DFT results

With DFT-r2SCAN, we obtain for an In atom (neighbours O at 2.05, 2.07, 2.13, 2.13 and 2.17 Å; nearest metal Ga at 2.94 Å; 2.67 Å from the defect) at interstitial H (charge +1; as a hydroxyl; nearest metals In at 2.6 Å, In at 2.7 Å, Zn at 2.8 Å, Zn at 3.0 Å and In at 3.1 Å) in low-density a-InGaZnO4 (ρ = 5.53 g/cm³) (remark: not checked against measurements; a learned potential made the glass; without the cell's charged background, about 0.2 eV higher per unit of positive charge; with the core hole its sign may differ) a ΔEB(In 1s, initial state) with respect to the pristine-film In average of 0.18 eV and an In 1s binding energy shift without final-state effects, relative to the same atom in the absence of the defect of 0.27 eV. Calculations on the reaction Y* + 3 F* + SiCl4(g) → Y vacancy + YF2Cl(g) + SiFCl3(g) at a top Y atom (originally bonded to 8 F) on YF3(010) (1.66 nm² supercell) with r²SCAN+rVV10 (remark: this method missed its lab check on which materials etch) yield an energy of the overall reaction per atom removed of 6.02 eV.